Calculated properties

With DFT-PBEsol, we obtain for zinc-blende BeTe (+0.75% [001] uniaxial strain) an energy difference ΔE with respect to the unstrained lattice of 0.251 meV per atom and a uniaxial tensile stress (negative in compression) of 0.592 GPa.
Calculations on CaAg₃Ga₂ [Cmmm, orthorhombic] (+2% biaxial strain in (001), no Poisson relaxation) with rev-vdW-DF2 (remark: doubtful) yield an energy difference ΔE with respect to the unstrained lattice of 7.269 meV per atom.
Calculations on InGa₅Bi₆ [P3m1, trigonal] (-3% isotropic strain within the (0001) plane) with DFT-PBEsol (remark: doubtful) yield an energy difference ΔE with respect to the unstrained lattice of 14.96 meV per atom.
With r2SCAN+D3(BJ)-ATM, we obtain for RbTaF₆ [Fm3̄m, cubic] (-1% [001] uniaxial strain) an energy difference ΔE with respect to the unstrained lattice of 0.345 meV per atom and a uniaxial tensile stress (negative in compression) of -0.441 GPa.
With MACE-MPA-0+D3(BJ) (machine-learned potential), we obtain for SrRuTeO6 [P312] (-1.6% uniaxial strain along [0001]) an energy difference ΔE with respect to the unstrained lattice of 0.892 meV per atom and a uniaxial tensile stress (negative in compression) of -1.242 GPa.
Calculations on CdMg₃ZnS₂Te₃ [Cm, monoclinic] (-2.4% biaxial strain in (001), no Poisson relaxation) with DFT-r2SCAN yield an energy difference ΔE with respect to the unstrained lattice of 11.25 meV per atom and a mean in-plane stress σ_∥ (positive = tensile) of -2.781 GPa.
With DFT-r2SCAN, we obtain for Cs₄TlBr₅ [I4, tetragonal] (+1% biaxial strain in (001), no Poisson relaxation) an energy difference ΔE with respect to the unstrained lattice of 0.946 meV per atom and a mean in-plane stress σ_∥ (positive = tensile) of 0.317 GPa.
With DFT-PBEsol, we obtain for LiLuNiSn [F4̄3m, cubic] (+2% isotropic strain within the (001) plane) an energy difference ΔE with respect to the unstrained lattice of 6.731 meV per atom and a mean in-plane stress σ_∥ (positive = tensile) of 3.387 GPa.
With r2SCAN+rVV10, we obtain for wurtzite MgSe [P63mc] (-3% biaxial strain in the (10-10) plane) an energy difference ΔE with respect to the unstrained lattice of 10.51 meV per atom and a mean in-plane stress σ_∥ (positive = tensile) of -2.115 GPa.
Calculations on TaP [I41md] (-3.6% uniaxial strain along [001]) with DFT-PBEsol yield an energy difference ΔE with respect to the unstrained lattice of 15.79 meV per atom and a uniaxial tensile stress (negative in compression) of -9.085 GPa.
Calculations on Ga₃AlPAs₃ [P3m1, trigonal] (+2% isotropic strain within the (0001) plane) with GFN1-xTB (tight binding) yield an energy difference ΔE with respect to the unstrained lattice of 7.117 meV per atom and a mean in-plane stress σ_∥ (positive = tensile) of 2.423 GPa.
Calculations on Ga₂SSe₂ [Imm2, orthorhombic] (+2% isotropic strain within the (001) plane) with PET-OMat-S (machine-learned potential) yield an energy difference ΔE with respect to the unstrained lattice of 4.235 meV per atom and a mean in-plane stress σ_∥ (positive = tensile) of 1.255 GPa.
With r2SCAN+D3(BJ), we obtain for AgAlS2 [P3m1] (+1% biaxial strain in the (10-10) plane) an energy difference ΔE with respect to the unstrained lattice of 2.031 meV per atom and a mean in-plane stress σ_∥ (positive = tensile) of 1.788 GPa.
With r2SCAN+D4, we obtain for TlSiS₃ [P3̄1m, trigonal] (+1% isotropic strain within the (0001) plane) an energy difference ΔE with respect to the unstrained lattice of 1.743 meV per atom and a mean in-plane stress σ_∥ (positive = tensile) of 1.275 GPa.
With rVV10, we obtain for galena (PbS) (applied [110]–[001] shear of +1.5%) an energy difference ΔE with respect to the unstrained lattice of 0.367 meV per atom and a shear stress σ_s of 0.289 GPa.
Calculations on wurtzite CdTe (uniaxial [0001] strain of +1%, laterally clamped) with CHGNet 0.3.0 (machine-learned potential) yield an energy difference ΔE with respect to the unstrained lattice of 0.444 meV per atom and a uniaxial tensile stress (negative in compression) of 0.401 GPa.